DFT results

first transition state in the aqueous oxidation of the Si-H bond of Si(SiH3)2(OH)-H (a cluster model of silicon) by ClO⁻, 3 further explicit waters, etchant at 1 mol/L, multistep oxidation; at this point: Si-O forms
functional: B3LYP-D4/C-PCM
Si-H distance (bond to the leaving group): 1.488 Å
magnitude of the imaginary frequency: 39 cm-1
Si-O distance (forming bond): 2.239 Å
angle between the forming bond and the bond to the leaving group: 74 degrees

transition state in the aqueous cleavage of the Si-H bond of SiH-H on an edge of a ten-atom cage cut from silicon and capped with H, as on a (100) face (a cluster model of silicon) by HF with H3O⁺, 3 further explicit waters, etchant at 1 mol/L, its parts already together, direct path with no adduct; at this point: Si-F forms, Si-H breaks and 3 H transfers
functional: B3LYP-D4/C-PCM
Si-H distance (bond to the leaving group): 1.702 Å
magnitude of the imaginary frequency: 926 cm-1
Si-F distance (forming bond): 1.833 Å
angle between the forming bond and the bond to the leaving group: 177 degrees

the first transition state in the aqueous oxidation of the Si-H bond of Si(OSiH3)2(SiH3)-H (a cluster model of silicon's native oxide) by H2O2 with HF, 3 further explicit waters, etchant at 1 mol/L, its parts already together, multistep oxidation; at this point: Si-O forms and H transfer
functional: B3LYP-D4/C-PCM
Si-H distance (bond to the leaving group): 1.483 Å
magnitude of the imaginary frequency: 506 cm-1
Si-O distance (forming bond): 1.985 Å
angle between the forming bond and the bond to the leaving group: 78 degrees